DFT results

Q: What does PET-MAD-S 1.6 (machine-learned potential) give for cubic Nb6AlAu (space group No. 200)?
A: The volume is 18 Å³ per atom.

Q: What does DFT (PBEsol) give for a neutral Cu vacancy in CuAl5 (space group Cmmm) (36-atom cell)?
A: The mean outward shift of the defect site's first shell of neighbours is -0.005 Å and the largest shift of a host atom is 0.024 Å.